formula	symmetry	case	functional	remark	result
Al3B5N8	Cm, #8	C(N) (site 4 of 6), 1 in 16	PBEsol	doubtful	net spin magnetic moment per cell 0.500 μ_B; largest single-site spin moment (m_max) 0.143 μ_B
Li2RhPtGa4	R-3m, #166	Pd(Rh), under +2% of biaxial strain in the (0001) plane ({111} on the underlying cubic axes), 25% Pd	RPBE	-	DOS near E_F (about ±0.4 eV) 0.304 states/eV per atom
NaScPd2	P4/mmm, #123	-	PBE	without LO-TO splitting	top zone-centre optical mode 229 cm⁻¹
MgCdZnO3	P3m1, #156	N(O) (next to 3 Cd and 3 Zn), 1 in 12	SevenNet-0 (machine-learned potential)	-	ΔE_sub 4.0 eV